formula	theory	result
Hg0.3125Mg0.6875Te–MgTe heterointerface on Hg0.625Zn0.375Te(001)	HSE06 + spin-orbit coupling	conduction band offset of MgTe with respect to Hg0.3125Mg0.6875Te 0.921 eV; valence band offset of Hg0.3125Mg0.6875Te with respect to MgTe 0.467 eV; computed bandgap of Hg0.3125Mg0.6875Te 1.63 eV; computed bandgap of MgTe 3.02 eV
In0.75Al0.25P–GaAs heterointerface on GaAs(001)	HSE06 + spin-orbit coupling	conduction band offset of GaAs with respect to In0.75Al0.25P -0.201 eV; valence band offset of In0.75Al0.25P with respect to GaAs -0.497 eV; computed bandgap of In0.75Al0.25P 2.00 eV; computed bandgap of GaAs 1.30 eV